Calculated properties

r2SCAN+rVV10 gives Rb4MgCd3Cl12 [Im-3m, cubic] a heat of formation of -1.9 eV per atom.